First-principles data

gas-phase dissociative ionization e⁻ + SnH2(NHMe2) → SnH2 + HNMe2⁺ + 2 e⁻
functional: B2GP-PLYP-D3(BJ)//ωB97X-D3(BJ)
remark: not checked against measurements
thermochemical threshold energy at 0 K: 9.26 eV

isolated system of one neutral oxygen atom and one neutral neon atom, lowest electronic state found, relative to the separate atoms
functional: scalar-relativistic r2SCAN
remark: not checked against measurements
interaction energy (0.3 Å apart): 862.5 eV
interaction energy (0.35 Å apart): 600.1 eV
interaction energy (0.4 Å apart): 423.1 eV
interaction energy (0.45 Å apart): 302.3 eV
interaction energy (0.5 Å apart): 218.3 eV
interaction energy (0.6 Å apart): 118.0 eV

non-crystalline InGaZnO4 carrying 6.9 OH per nm² of surface, surface Ga atom (bonded to 4 O; 4.7 Å below the adsorbate-free surface's top heavy atom) beside the adsorbed product of the step O-Mg(C5H5)* + H2O → O-Mg(OH)* + CpH (earlier: MgCp2 binds at O-H and loses Cp as CpH), coverage 0.86 per nm²
functional: HSE06 ΔSCF on r2SCAN+rVV10 geometries
remark: its lab check passed, but had no case like this; one small patch, and a learned potential made the glass; the surface is metastable, as it has a lower form; its calibration, in a metal, may not carry over; the product may have lower forms
core-level Ga 2p3/2 binding energy (from the vacuum level of the adsorbate-free surface, calibrated to one measured line): 1121.63 eV

unsupported 6-cation-layer HfO2 (001) slab cleaved from the tetragonal P42/nmc phase, indexed on a 3.6 × 3.6 × 5.2 Å cell, with 2 × (O added as a peroxide) on each face per 25 Å² cell
functional: r2SCAN+rVV10
remark: not checked against measurements; it may have no barrier to the lower form; only metastable; the k-mesh can miss a band edge
ionisation energy (face with the higher vacuum level): 7.78 eV
ionisation energy (face with the lower vacuum level): 6.24 eV
electron affinity (face with the higher vacuum level): 5.12 eV
electron affinity (face with the lower vacuum level): 3.58 eV
calculated band gap (counting any surface states): 2.66 eV

reaction Ir(EtCp)(cod)* → Ir(cyclo[CCH2CH2CHCHCH2CH2CH])(EtCp)* + H* on Ir(111) precovered with 3.7 NH per nm², 1.61 nm² cell, cod: 1,5-cyclooctadiene
functional: harmonic transition-state theory on optB88-vdW//rev-vdW-DF2
remark: the same calculation in rev-vdW-DF2 missed its lab check on clean surfaces' barriers; the search may have missed a lower arrangement of the layer; may be too fast, as any rise to the separated fragments isn't counted
log10 of the forward rate constant in s⁻¹ (200 °C): 6.9
log10 of the forward rate constant in s⁻¹ (300 °C): 7.9
log10 of the forward rate constant in s⁻¹ (400 °C): 8.7

fluorinated bixbyite In2O3(111), with 10.1 F per nm², band of the In-F stretch of F bonded to two In (4 modes per cell), 1.8 nm² cell
functional: r2SCAN+rVV10
remark: not checked against measurements; one of several forms of this termination; noisy force constants; less sure, as it couples to atoms that were held
infrared intensity (per cell, field normal to the surface): 80 km/mol

Ge4Se3S (P-1), chlorine-on-sulfur substitution, an ordered alloy
functional: DD-RSH-CAM + a hydrogenic model with r2SCAN's band mass
remark: this method missed its lab check
transition level above valence band (+1/0): 1.40 eV
transition level below conduction band (+1/0): 0.01 eV

clean tungsten (110) surface, (ethylcyclopentadienyl)(pyrrolyl)ruthenium adsorbed, 1.13 nm² cell
functional: rev-vdW-DF2//r2SCAN+rVV10
remark: this method missed its lab check on desorption; crowded by its periodic images; the adsorbed molecule has a nearly broken bond
molecular adsorption energy (negative if bound): -4.99 eV

non-crystalline Al2O3 with 7.2 surface OH groups per square nanometer, reaction benzotriazole → C6H4N3* + H* (by N-H scission), 1.11 nm² cell
functional: rev-vdW-DF2//r2SCAN+rVV10
remark: r2SCAN+rVV10 missed its lab check on barriers; a higher saddle may lie on the way; includes a surface proton's move; one patch of a glass that a learned potential made; other bonds change too; the slab has a lower form
activation barrier (from the adsorbed state): 0.63 eV

step in which adsorbed CHCCHCHCHCHO and adsorbed O react to give adsorbed CHCCHCCHCHO and adsorbed OH on Ru(0001)
functional: optB88-vdW//rev-vdW-DF2
remark: the same calculation in rev-vdW-DF2 missed its lab check
activation barrier from the separately adsorbed reactants: 1.56 eV

gas-phase dissociative electron attachment e⁻ + Ge(vinyl)2 → Ge(vinyl)⁻ + C2H3
functional: CCSD(T)//ωB97X-D3(BJ)
remark: not checked against measurements
thermochemical threshold energy at 0 K: 2.16 eV

gaseous FeI2, name: iron diiodide
functional: CCSD(T)//ωB97X-D3(BJ)
remark: not checked against measurements
vertical ionization energy: 9.16 eV
adiabatic electron affinity: 2.28 eV

aqueous silicon nitride etch step in which water breaks the Si-N bond of the model cluster Si(NHSiH3)3-NH2 with the help of ethylene diamine, 3 further explicit waters, etchant at 1 mol/L, an alternative to the lowest path found, associative path
functional: ωB97M-V/SMD//B3LYP-D4
remark: this method missed its lab check; ωB97M-V's Si-N barriers are far below those from measured etch rates
Gibbs energy barrier at 25 °C (largest rise from the reactants or any minimum reached first): 73.7 kJ/mol

the aqueous cleavage of the Si-O bond of SiF3-OPO(OH)2 (a cluster model of phosphosilicate glass) by water, 3 further explicit waters, in pure water, associative path
functional: ωB97M-V/C-PCM//B3LYP-D4
remark: this method missed its lab check
Gibbs energy of the reactant complex relative to the separated reactants (25 °C): 0.2 kJ/mol
Gibbs energy of the first transition state relative to the separated reactants (Si-O forms, 25 °C): 7.4 kJ/mol
Gibbs energy of the first intermediate relative to the separated reactants (adduct, 25 °C): -19.3 kJ/mol
Gibbs energy of the second transition state relative to the separated reactants (H transfer, 25 °C): -7.0 kJ/mol
Gibbs energy of the second intermediate relative to the separated reactants (adduct, 25 °C): -26.3 kJ/mol
Gibbs energy of the third transition state relative to the separated reactants (Si-O breaks, 25 °C): -17.9 kJ/mol

gaseous RhCp, name: (cyclopentadienyl)rhodium
functional: ωB97M-V//ωB97X-D3(BJ)
remark: the singlet is spin-contaminated, so the true gap is probably about twice this
electronic energy of the singlet relative to the triplet: 0.26 eV

otherwise hydrogen-covered GaN(0001) surface, reaction GaCl3(g) + NH2* → NH(GaCl2)* + HCl(g) (exchange with a surface group; the two bonds swap partners) at a surface Ga atom, H on three top atoms in four, a neighbouring Ga bears H, 1.05 nm² cell
functional: transition-state theory on ωB97M-V//r2SCAN+rVV10
remark: not checked against measurements; the products lie above the transition state; the surface rearranged as it relaxed
log10 of the rate of crossing the barrier in s⁻¹ (from the gas at 1 Torr, per free site, 900 °C): 4.3
log10 of the rate of crossing the barrier in s⁻¹ (from the gas at 1 Torr, per free site, 1100 °C): 4.0
log10 of the rate constant of crossing the barrier in s⁻¹ (from the adsorbed state, 700 °C): 3.7
log10 of the rate constant of crossing the barrier in s⁻¹ (from the adsorbed state, 900 °C): 5.3
log10 of the rate constant of crossing the barrier in s⁻¹ (from the adsorbed state, 1100 °C): 6.5